Simulation summary

According to LAK on r2SCAN geometries, an O atom (bonded to 1 In, 1 Ga and 2 Zn; 2.94 Å from the defect) at an O vacancy holding one H (charge +1; as H on metal; the missing O was bonded to 1 Ga and 2 Zn; nearest metals Zn at 1.8 Å, Zn at 2.6 Å, Ga at 3.5 Å, Zn at 3.6 Å and Zn at 3.6 Å) in amorphous InGaZnO4 (remark: such values missed their lab check; a learned potential made the glass; includes a lasting rearrangement of the glass) has a ¹⁷O NMR quadrupolar coupling parameter C_Q of -2.04 MHz.